Calculated properties

compound	space group	theory	remark	maximum zone-center phonon frequency (no LO-TO splitting) [cm^-1]
VO2F	P1	r2SCAN meta-GGA	without LO-TO splitting	1048